First-principles data

## MgPd₂Ga (Cmcm, No. 63)
DFT (PBEsol) results
lowest zone-center optical phonon frequency (negative if imaginary): 64.29 1/cm
electron-phonon coupling constant λ: 0.485
300 K electron mean free path: 9.201 nm

## Zr₂InB₂ (Cmmm, No. 65)
DFT (r2SCAN) results
formation energy per atom: -0.7 eV atom⁻¹

## V₂Pt (Fmmm, No. 69)
rev-vdW-DF2 results
DOS near E_F (about ±0.2 eV): 1.212 states/eV per atom
mean Fermi speed: 2.781 10⁵ m/s

## Ti₃Ir₂Ga₃ (P-62m, No. 189)
DFT (r2SCAN) results
remark: without LO-TO splitting
highest phonon wavenumber at q = 0 (without LO–TO splitting): 316 1/cm